Sb₃GaSe₄Te₂, two-dimensional crystal
functional: PBEsol
remark: doubtful: the k-points may have missed a band edge, or a crossing of bands
ionization potential: 5.10 eV

Ga₂Te₂ClI, two-dimensional crystal
functional: HSE03
remark: doubtful
ionization potential: 6.49 eV

InGaSSe, two-dimensional crystal, uniaxial strain εyy = +4.8%, y in-plane and ⊥ shortest lattice vector
functional: PBEsol+D3(BJ)
remark: doubtful
ionization potential: 6.04 eV

GaSbBr₆, two-dimensional crystal, under an in-plane biaxial strain of +1.5%
functional: AM05
ionization potential: 6.51 eV

WSSe, two-dimensional crystal, under an in-plane biaxial strain of -0.5%
functional: HSE06@PBE
ionization potential: 5.51 eV

BaBi2Te4, sheet
functional: PBEsol
ionization potential: 5.71 eV

InS, sheet, on the lattice of InSe
functional: PBE+D3(BJ)
ionization potential: 6.31 eV

W2MoS4Se2, sheet
functional: PBEsol
remark: doubtful
ionization potential: 5.87 eV

AuHO₂, two-dimensional crystal
functional: PW91
remark: doubtful
ionization potential: 6.62 eV

Bi₂Se₃ (bismuth triselenide), two-dimensional crystal
functional: PBE
ionization potential: 5.99 eV

MgGeI₄, two-dimensional crystal, lattice fixed to that of CdGeI₄
functional: PW91
ionization potential: 5.88 eV

CoBr₂ (cobalt dibromide), two-dimensional crystal, under an in-plane biaxial strain of -1.5%
functional: HSE06
ionization potential: 6.89 eV

ScSbSeTe₂, two-dimensional crystal, under an in-plane biaxial strain of +1.2%
functional: PBEsol
remark: doubtful
ionization potential: 5.77 eV

W2S3Se, sheet
functional: PBE
remark: doubtful
ionization potential: 5.32 eV

BiScSTe2, sheet
functional: PBE
remark: doubtful
ionization potential: 4.85 eV

Al₃Se₂S, two-dimensional crystal
functional: r2SCAN
ionization potential: 6.20 eV

ordered In₀.₅Ga₀.₅S, two-dimensional crystal
functional: PBEsol+D3
remark: doubtful
ionization potential: 6.50 eV

Bi₂Se₂Te, two-dimensional crystal, under an in-plane biaxial strain of +1.5%
functional: PBE
ionization potential: 6.03 eV

GaTe, sheet, -2.4% biaxial strain in its plane
functional: HSE06@PBE
ionization potential: 5.49 eV

ordered In₀.₅Ga₀.₅Se, two-dimensional crystal, under an in-plane biaxial strain of +2.4%
functional: PBE
remark: doubtful
ionization potential: 5.83 eV

GaSe (gallium(II) selenide), two-dimensional crystal
functional: PBE
ionization potential: 5.83 eV

ZrSnS₄, two-dimensional crystal
functional: PBEsol
ionization potential: 6.52 eV

SnPbSSe, two-dimensional crystal
functional: LDA
remark: doubtful
ionization potential: 3.92 eV

Sn2SSe, sheet, on the lattice of Ge2SSe
functional: PBE
ionization potential: 4.28 eV